Computed values

formula & space group & method & remark & theoretical band gap [eV] \\
\hline
Pm6BiO12 & R-3, no. 148 & DFT-HSE06 & 4f levels left out & 0.00 \\